| Formula | Space group | Case | Method | Remark | Activation energy for diffusion with a frozen-in vacancy concentration [eV] |
|---|---|---|---|---|---|
| PtAl$_{2}$ | No. 225 | vacancy-mediated niobium diffusion, substituting for Al, as a complex with a vacant Al site | PBEsol on r2SCAN geometries | the same calculation in r2SCAN missed its lab check | 1.06 |
| TiN | No. 225 | vacancy-mediated calcium diffusion, substituting for Ti, as a complex with a vacant Ti site | r²SCAN | this method missed its lab check | 3.68 |
| Ni$_{3}$Si | No. 221 | vacancy-mediated magnesium diffusion, substituting for Ni, as a complex with a vacant Ni site | RPBE on r2SCAN geometries | the same calculation in r2SCAN missed its lab check; an upper bound | 0.78 |
| TaN | No. 187 | vacancy-mediated beryllium diffusion, substituting for Ta, as a complex with a vacant Ta site | PBEsol on r2SCAN geometries | the same calculation in r2SCAN missed its lab check; a structure wasn't relaxed in its final electronic state | 1.66 |
| ScAl | No. 221 | vacancy-mediated zirconium diffusion, substituting for Sc, as a complex with a vacant Sc site | optB86b-vdW on r2SCAN geometries | the same calculation in r2SCAN missed its lab check; the whole cell distorts, so it may depend on the cell's size | 1.49 |
| IrAl | No. 221 | vacancy-mediated tantalum diffusion, substituting for Ir, as a complex with a vacant Ir site | PBEsol on r2SCAN geometries | the same calculation in r2SCAN missed its lab check; an upper bound | 4.67 |
| HfN | Fm-3m | Os migration by the vacancy mechanism, on Hf's site, paired with a vacancy of Hf | PBEsol on r2SCAN geometries | the same calculation in r2SCAN missed its lab check | 2.65 |
| OsAl | No. 221 | vacancy-mediated vanadium diffusion, V substituting for Os together with an Os vacancy as the initial state, whose lowest-energy solute-vacancy complex places V on an Al site | PBEsol on r2SCAN geometries | the same calculation in r2SCAN missed its lab check; an upper bound | 2.40 |
| Ni$_{2}$Al$_{3}$ | No. 164 | vacancy-mediated bismuth diffusion, Bi substituting for Ni together with an Ni vacancy as the initial state, whose lowest-energy solute-vacancy complex places Bi on an Al site | optB86b-vdW on r2SCAN geometries | the same calculation in r2SCAN missed its lab check; an upper bound | 1.02 |
| MoC | No. 187 | vacancy-mediated iron diffusion, substituting for C, as a complex with a vacant C site | PBEsol on r2SCAN geometries | the same calculation in r2SCAN missed its lab check; a lower path may be missing | 2.30 |
| RuSi | No. 221 | vacancy-mediated cobalt diffusion, substituting for Si, as a complex with a vacant Si site | r²SCAN | this method missed its lab check; a structure wasn't relaxed in its final electronic state; may not be converged with the cell's size | 3.07 |
| TaSi$_{2}$ | No. 180 | vacancy-mediated rhodium diffusion, substituting for Si, as a complex with a vacant Si site | PBEsol on r2SCAN geometries | the same calculation in r2SCAN missed its lab check | 0.70 |
| Ti$_{2}$AlC | No. 194 | vacancy-mediated lithium diffusion, substituting for Al, as a complex with a vacant Al site | RPBE on r2SCAN geometries | the same calculation in r2SCAN missed its lab check; a structure wasn't relaxed in its final electronic state | 0.76 |
| Ta$_{2}$C | No. 164 | vacancy-mediated beryllium diffusion, substituting for Ta, as a complex with a vacant Ta site | optB86b-vdW on r2SCAN geometries | the same calculation in r2SCAN missed its lab check | 2.24 |
| VN | P-6m2 | Mo migration by the vacancy mechanism, on V's site, paired with a vacancy of V | optB86b-vdW on r2SCAN geometries | the same calculation in r2SCAN missed its lab check | 2.61 |
| AuAl$_{2}$ | No. 225 | vacancy-mediated cobalt diffusion, substituting for Al, as a complex with a vacant Al site | RPBE on r2SCAN geometries | the same calculation in r2SCAN missed its lab check | 0.58 |
| NbN | No. 187 | vacancy-mediated zirconium diffusion, substituting for Nb, as a complex with a vacant Nb site | optB86b-vdW on r2SCAN geometries | the same calculation in r2SCAN missed its lab check | 2.74 |
| TiC | No. 225 | vacancy-mediated tin diffusion, substituting for C, as a complex with a vacant C site | PBEsol on r2SCAN geometries | the same calculation in r2SCAN missed its lab check | 2.74 |
| TiSi$_{2}$ | No. 63 | vacancy-mediated palladium diffusion, Si-site substitution plus Si vacancy, a < c < b cell convention | PBEsol on r2SCAN geometries | the same calculation in r2SCAN missed its lab check | 1.34 |
| MoN | No. 62 | vacancy-mediated potassium diffusion, substituting for Mo, with an Mo vacancy partner, cell setting b < c < a | RPBE on r2SCAN geometries | the same calculation in r2SCAN missed its lab check; the perfect host can distort, which makes this less sure; a structure wasn't relaxed in its final electronic state | 2.04 |
| Nb2N | P-31m | Ca migration by the vacancy mechanism, on Nb's site, paired with a vacancy of Nb | r²SCAN | this method missed its lab check | 3.23 |
| Mo3Si | Pm-3n | Pd migration by the vacancy mechanism, on Mo's site, paired with a vacancy of Mo | PBEsol on r2SCAN geometries | the same calculation in r2SCAN missed its lab check; an upper bound | 1.94 |
| Nb$_{4}$N$_{3}$ | No. 139 | vacancy-mediated lithium diffusion, substituting for Nb, as a complex with a vacant Nb site | PBEsol on r2SCAN geometries | the same calculation in r2SCAN missed its lab check | 3.46 |
| WSi$_{2}$ | No. 139 | vacancy-mediated potassium diffusion, substituting for Si, as a complex with a vacant Si site | RPBE on r2SCAN geometries | the same calculation in r2SCAN missed its lab check; may not be converged with the cell's size | 0.30 |